cubic CdSe(110) with a hexagonal MoSe2(0001) overlayer, lattice match 2
functional: r2SCAN+rVV10 with HSE06 band edges
valence band discontinuity ΔEv (positive if higher in the film): 0.680 eV
conduction band discontinuity ΔEc (positive if higher in the film): 0.691 eV